Computed values

rVV10 run on ordered MoSe1.5Te0.5 (P-1, triclinic), P-1-ordered, unlike-pair fraction 41% finished: average volume per atom = 23 Å3/atom